{"formula": "slab model of the antipolar orthorhombic Pbca ZrO2 (001) surface (free-standing, 6 cation layers)", "case": "orientation given for a 10.1 × 5.3 × 5.1 Å bulk cell, uncapped, lanthanum doping in the outermost cation plane, 2 La in place of Zr with 1 oxygen vacancy per 53 Å² cell", "xc": "PBEsol on r2SCAN+rVV10 geometries", "remark": "the same calculation in r2SCAN+rVV10 missed its lab check; the doped film is only metastable with the dopants in the middle", "E_seg vs. slab center (negative favors segregation) [eV per La]": -1.004}
{"formula": "a free-standing (101) film of 6 cation layers cut from tetragonal (P42/nmc) Hf0.5Zr0.5O2", "case": "indexed on a 3.6 × 3.6 × 5.2 Å cell, Hf and Zr in alternate planes, with 2 H2O taken up on each face, doped with 1 La for Hf and 1 interstitial H per 45 Å² cell, dopants in the second cation layer at the face with the higher vacuum level before doping", "xc": "r2SCAN+rVV10", "remark": "this method missed its lab check", "E_seg vs. slab center (negative favors segregation) [eV per La]": -0.602}